{"compound": "amorphous MoO3 with 4.1 OH per nm² (a model of molybdenum's native oxide)", "system": "reaction O-H* + SiMe3(NMe2) → O-SiMe3* + HNMe2 (SiMe3(NMe2) = (dimethylamino)trimethylsilane), 1.46 nm² cell, gas at 10 Pa", "method": "transition-state theory on optB88-vdW//r²SCAN+rVV10", "remark": "r2SCAN+rVV10 missed its lab check on sticking probabilities; a lower, reacted state exists; an electron probably moves on adsorption; from a constrained structure, not a true saddle; one patch of a glass that a learned potential made; the adsorbed molecule is an ion; with estimated vibrations", "log10 of the net rate per site in s⁻¹ at 150 °C, ignoring competing reactions": 3.6, "log10 of the net rate per site in s⁻¹ at 250 °C, ignoring competing reactions": 2.4, "log10 of the net rate per site in s⁻¹ at 350 °C, ignoring competing reactions": 1.6, "log10 of the net rate per site in s⁻¹ at 450 °C, ignoring competing reactions": 1.0}
{"compound": "methylated amorphous SiO₂ as a model for SiOCH, with 2.8 Si–CH₃ nm⁻² and 1.4 OH nm⁻²", "system": "reaction [C4H12NSi]* + Ru(tmm)(CO)3 → [C4H12NSi]Ru(tmm)(CO)2* + CO (Ru(tmm)(CO)3 = tricarbonyl(trimethylenemethane)ruthenium) at a full inhibitor layer of bis(dimethylamino)dimethylsilane (bound by SiMe2(NMe2)2 + H* → SiC4H12N* + C2H7N; 0.7 per nm²), 1.45 nm² surface unit cell", "method": "HSE06-D3(BJ)//r²SCAN+rVV10", "remark": "not checked against measurements; one patch of a glass that a learned potential made; the slab may have a lower form", "energy of the adsorbed products relative to the separated reactants [eV]": 0.55, "reaction energy between isolated reactants and isolated products [eV]": 0.76}
{"compound": "CH₃CH₂CH₂_ad → CH₃CHCH₂_ad + H_ad on RhSi(011) (MnP-type, Si-terminated, axes b < a < c)", "method": "harmonic transition-state theory on r²SCAN+rVV10//rev-vdW-DF2", "remark": "the same calculation in rev-vdW-DF2 missed its lab check on barriers", "200 °C forward rate constant, log10(k/s⁻¹)": 0.9, "300 °C forward rate constant, log10(k/s⁻¹)": 3.1, "400 °C forward rate constant, log10(k/s⁻¹)": 4.7, "lg(k_rev/s⁻¹) at 300 °C, site-normalised, unit coverages": 8.5}
{"compound": "rutile TiO2 with 2 Zn for Ti and 2 O vacancies in 8 formula units", "system": "lowest arrangement found, stress-free, space group P1, the ideal rutile cell's axes a ≤ b, single domain at 0 K and fixed strain", "method": "r²SCAN+rVV10 with PBEsol's Born charges and ε∞", "remark": "this method missed its lab check; the rutile cell is probably only metastable; the cell is polar, so this may be a frozen ferroelectric's response; undoped rutile TiO2 comes out much too soft", "minimum eigenvalue of the total (electronic + ionic) dielectric tensor": 23.9, "intermediate principal static dielectric constant": 35.6, "largest principal zero-frequency dielectric constant": 38.4}
{"compound": "substitution step from [MoO₂(OH)₂(H₂O)] + C₂H₆O₂ to [MoO₂(C₂H₅O₂)(OH)(H₂O)] + H₂O in water", "system": "ligand, in any protonation state: ethylene glycol", "method": "LC-ωPBE-D3(BJ)/SMD//B3LYP-D4 with no outer waters", "remark": "not checked against measurements, and ωB97M-V/SMD's mean absolute error on binding constants is 8.1 log units", "base-10 logarithm of the equilibrium constant at 25 °C": 1.8}
{"compound": "hydrogen interstitial (H_i) in the vicinity of the Si(001)–SiO₂ interface (structural model 3)", "system": "8.3 Å into the Si from interface 1, bonded to 2 Si at charge +1, bonded to 1 Si at charge -1, Fermi level at the VBM of Si, against H2 molecules", "method": "HISS", "remark": "one site in one model; not checked against measurements", "ΔE_f, charge state +1 [eV]": 0.71, "ΔE_f, charge state 0 [eV]": 1.84, "ΔE_f, charge state -1 [eV]": 2.79}
{"compound": "H2 adsorbed on Mo(110) precovered with 8.0 H per nm²", "system": "1.12 nm² cell", "method": "r²SCAN+rVV10//rev-vdW-DF2", "remark": "the same calculation in rev-vdW-DF2 missed its lab check on clean surfaces; it may split as it lands", "adsorption energy, with more negative values meaning stronger binding [eV]": -0.42, "change in adsorption energy relative to the clean surface (positive = weaker binding) [eV]": 0.08}
{"compound": "SiCl₂F* dissociation to SiClF* + Cl* on the CoSi(100) surface exposing both Co and Si", "method": "harmonic transition-state theory on rev-vdW-DF2", "remark": "this method missed its lab check on barriers", "200 °C forward rate constant, log10(k/s⁻¹)": 11.3, "300 °C forward rate constant, log10(k/s⁻¹)": 11.6, "400 °C forward rate constant, log10(k/s⁻¹)": 11.8, "lg(k_rev/s⁻¹) at 300 °C, site-normalised, unit coverages": 13.0}
{"compound": "otherwise H-covered Si(001)-2×1, with one Ge atom in the nearest like top site that isn't bonded to the site", "system": "reaction SiHCl3(g) → SiHCl2* + Cl* (dissociative adsorption) at the two atoms of one dimer (bare Si and bare Si), 2.36 nm² cell", "method": "HSE06-D3(BJ)//r²SCAN+rVV10", "remark": "r2SCAN+rVV10 missed its lab check on barriers", "activation energy from the adsorbed state [eV]": 0.14, "relative energy of the transition state (zero = separated reactants) [eV]": -0.39, "backward reaction barrier [eV]": 2.25, "overall energy barrier (largest rise from any state to a later one) [eV]": 0.14}
{"compound": "TiSi2", "space_group": "Cmcm", "system": "interstitial F, most stable site, F next to 1 Si and 2 Ti", "method": "r²SCAN", "minimum F-Si distance [angstrom]": 1.69, "minimum F-Ti distance [angstrom]": 2.08, "distance between the F atom and the closest Si site of the perfect lattice [angstrom]": 1.15}
{"compound": "bare Ru(0001)", "system": "reaction [C5H6O2]H* + Hf(NEtMe)4 → [C5H6O2]Hf(NEtMe)3* + HNEtMe (Hf(NEtMe)4 = tetrakis(ethylmethylamido)hafnium) at a full inhibitor layer of acetylacetone (enol) (bound by Hacac → C5H7O2* + ½ H2; 2.5 per nm²), less one molecule per cell,, 1.57 nm² cell, gas at 10 Pa", "method": "transition-state theory on optB88-vdW//r²SCAN+rVV10", "remark": "not checked against measurements; with estimated vibrations", "log10 of the net rate per site in s⁻¹ at 150 °C, ignoring competing reactions": 4.1, "log10 of the net rate per site in s⁻¹ at 250 °C, ignoring competing reactions": 4.0, "log10 of the net rate per site in s⁻¹ at 350 °C, ignoring competing reactions": 3.6}
{"compound": "In-Zn-O in the amorphous phase (In:Zn at. ratio 1:2)", "system": "H atom (neighbours Zn at 1.83 Å (which has 3 O), In at 1.95 Å (4 O), In at 2.16 Å (5 O); nearest O at 2.72 and 2.75 Å) at an O vacancy holding one H (charge +1; as H on metal; the missing O was bonded to 2 In and 2 Zn; nearest metals Zn at 1.9 Å, In at 2.1 Å, In at 2.3 Å, Zn at 2.9 Å and Zn at 3.5 Å)", "method": "LAK on r²SCAN geometries", "remark": "such values missed their lab check, which had only other elements; a learned potential made the glass; the sign means little, as η is near 1", "²H QCC (C_Q) [MHz]": 0.035, "quadrupole asymmetry parameter η": 0.90}
{"compound": "amorphous Si₄₀C₄₄H₆₀ (SiC:H, [H] = 42 at.%)", "system": "reaction Si-CH3 + HF → Si-F + CH4 of one molecule with one Si-CH3 bond, at one 1.89 Å bond picked for a low product, with the attacked Si bonded to 4 C, and the leaving C to 3 H and 1 Si at angles of 104°, 109° and 122° to the bond", "method": "rev-vdW-DF2 on r²SCAN+rVV10 geometries", "remark": "barely checked against measurements; the glass is a bond-switching model; probably about 0.2 eV too low, to judge by coupled cluster on molecules", "energy of the transition state with respect to the separated reactants (free molecule and glass) [eV]": 1.42, "activation energy E_a from the lowest-energy pre-reaction state at the bond [eV]": 1.80}
{"compound": "amorphous In-Ga-Zn-O (In:Ga:Zn = 2:1:1)", "system": "O atom (bonded to 1 In, 1 Ga and 1 Zn; 3.92 Å from the defect) at an O vacancy (charge 0; the missing O was bonded to 3 In and 1 Ga; nearest metals In at 1.5 Å, In at 1.9 Å, Ga at 2.4 Å, In at 2.8 Å and Zn at 3.2 Å)", "method": "HSE06 on r²SCAN geometries", "remark": "such values missed their lab check; a learned potential made the glass; includes a lasting rearrangement of the glass", "¹⁷O quadrupole coupling constant (C_Q) [MHz]": 3.80}
{"compound": "O vacancy near the amorphous HfO₂/amorphous InGaZnO₄ interface", "system": "1.0 Å into the amorphous InGaZnO4 from interface 1, total charge +2, reaction: H in the O vacancy + H on a nearby anion → the vacancy + H2", "method": "r²SCAN + harmonic transition-state theory", "remark": "one path at one site in one model; only H's modes are counted; no tunnelling; not checked against measurements", "H/D KIE for the forward step at 125 °C": 3.6, "H/D KIE for the forward step at 400 °C": 2.2, "factor by which the reverse reaction is faster with hydrogen than with deuterium at 125 °C": 2.4, "factor by which the reverse reaction is faster with hydrogen than with deuterium at 400 °C": 2.1}
{"compound": "an isolated pair of neutral B and F atoms", "system": "lowest electronic state found, relative to the separate atoms", "method": "scalar-relativistic r²SCAN", "remark": "not checked against measurements", "E_int at R = 0.6 Å [eV]": 69.31, "E_int at R = 0.7 Å [eV]": 31.35, "E_int at R = 0.8 Å [eV]": 11.22, "E_int at R = 0.9 Å [eV]": 0.761, "E_int at R = 1 Å [eV]": -4.456, "E_int at R = 1.1 Å [eV]": -6.845}
{"compound": "diamond cubic Si", "space_group": "Fd-3m", "system": "Pt on Si's site next to interstitial Na, net spin 1 μB at charge 0 and 0 μB at charge -1", "method": "HISS", "remark": "the spin is unsure", "mass-weighted lattice relaxation ΔQ between the 0 and -1 charge states [amu^½ Å]": 1.84, "largest atom displacement on changing charge state, 0/-1 [angstrom]": 0.11}
{"compound": "Ga-Zn-O in the amorphous phase (Ga:Zn at. ratio 1:1)", "system": "Ga atom (with a share of the trapped electrons; neighbours O at 1.82, 1.88 and 1.91 Å; nearest metal Zn at 2.57 Å; 1.77 Å from the defect) at an O vacancy (charge 0; the missing O was bonded to 2 Ga and 2 Zn; nearest metals Zn at 1.7 Å, Ga at 1.8 Å, Ga at 1.8 Å, Zn at 2.6 Å and Zn at 3.1 Å)", "method": "HSE06 on r²SCAN geometries", "remark": "such values missed their lab check; a learned potential made the glass", "⁷¹Ga NMR quadrupolar coupling parameter C_Q [MHz]": -12.3, "quadrupole asymmetry parameter η": 0.46}
{"compound": "aqueous [Ru(C7H5O2)(H2O)5]²⁺", "system": "octahedral, doublet, ligand bound by 1 carboxyl O; ligand, in any protonation state: benzoate", "method": "B3LYP-D4/C-PCM with no outer waters", "ruthenium–carboxyl oxygen bond length [angstrom]": 1.977, "length of the shortest Ru–OH₂ bond [angstrom]": 2.036, "d_max(Ru–OH2) [angstrom]": 2.105}
{"compound": "Al substituting for one Si atom in the outermost atomic layer of Si-terminated Mo₃Si(110)", "method": "rev-vdW-DF2", "Al height above the topmost atoms of the clean surface [angstrom]": 0.18, "Al displacement from the ideal lattice site [angstrom]": 0.19, "distance between Al and the closest Mo atom [angstrom]": 2.68, "AIM atomic charge q_Al [e]": 0.61, "maximum host-atom displacement Δr_max [angstrom]": 0.05}
{"compound": "nonpolar orthorhombic Pbcn HfO₂ co-doped with 3.12 cat.% La and 3.12 cat.% Al and charge-compensated by vacancies on 1.56% of the oxygen sites", "system": "cell and ions relaxed to zero stress, single Hf₃₀LaAlO₆₃ SQS cell", "method": "r²SCAN+rVV10", "O effective coordination number": 2.9, "average length of bonds to O [angstrom]": 2.076}
{"compound": "the gas-phase dissociative ionization e⁻ + AsH2Me → AsHMe + H⁺ + 2 e⁻", "method": "ωB97M-V//ωB97X-D3(BJ)", "remark": "not checked against measurements", "minimum energy thermochemically required for the reaction at 0 K [eV]": 16.51}
{"compound": "a-HfO₂ (6.7 OH/nm²)", "system": "CF3C2H4SH adsorbed, lateral cell area 1.19 nm², under 10 Pa of gas", "method": "transition-state theory on r²SCAN+rVV10", "remark": "not checked against measurements; one patch of a glass that a learned potential made", "log₁₀ of the equilibrium fractional surface coverage of the undissociated molecule at 250 °C, reactions excluded": -4.0}
{"compound": "ZnInGaO4", "space_group": "R3m", "system": "Hf on Ga's site", "method": "r²SCAN with HSE06 band edges", "remark": "a further charge may be stable; this method missed its lab check", "maximum stable charge state, q_max [e]": 1, "lowest stable charge state [e]": 0.00}